Calculations on ordered NbAs<sub>0.25</sub>P<sub>0.75</sub> (space group #5) with PET-OMat-S (machine-learned potential) (remark: without LO-TO splitting) yield a highest Γ-point phonon frequency of 380 cm-1. With DFT-LDA, we obtain for caesium dichlorobromide (space group #194) (remark: without LO-TO splitting) a highest Γ-point phonon frequency of 311 cm-1. With r2SCAN meta-GGA, we obtain for M'-gadolinium tantalate (strained +1.5% in shear between [010] and [100]) (remark: without LO-TO splitting) a highest Γ-point phonon frequency of 808 cm-1. With HSE06 hybrid DFT, we obtain for LiGaSeS (space group I212121) (remark: without LO-TO splitting) a highest Γ-point phonon frequency of 355 cm-1. Calculations on NbSi4C5 (space group P3m1) with PET-OMat-S (machine-learned potential) (remark: without LO-TO splitting) yield a highest Γ-point phonon frequency of 848 cm-1. With DFT (PBEsol), we obtain for ordered Sn<sub>0.25</sub>Si<sub>0.75</sub> (space group #187) (under uniaxial strain of -0.5% in the [0001] direction) (remark: without LO-TO splitting) a highest Γ-point phonon frequency of 466 cm-1. With PET-OMAD-S (machine-learned potential), we obtain for MoPt (space group #51) (strained +2.4% in shear between [010] and [001]) (remark: without LO-TO splitting) a highest Γ-point phonon frequency of 222 cm-1. With HSE06 hybrid DFT, we obtain for CaMgZn<sub>2</sub>In (space group #119) (using the CaMgZn<sub>2</sub>Al cell parameters) (remark: without LO-TO splitting) a highest Γ-point phonon frequency of 252 cm-1.